Simulation summary

When the (110) surface of anatase HfO2 (space group I41/amd) (4.2 Å film) is calculated with r²SCAN, the electron affinity is 2.16 eV. In experiments on HfO2 (phase not stated), the electron affinity is 2.7 eV. We ran optB88-vdW on a 2D sheet of Cu2CrS4 (space group I-42m) (2-layer stack) and found that its electron affinity is 5.23 eV.